Q: What does r²SCAN give for CaPtGeSi2 (I4mm)?
A: The elastic constant C$_{11}$ is 150 GPa, the elastic constant C$_{12}$ is 69.8 GPa, the elastic constant C$_{13}$ is 79.8 GPa, the elastic constant C$_{33}$ is 179 GPa, the elastic constant C$_{44}$ is 47.6 GPa and the elastic constant C$_{66}$ is 35.5 GPa.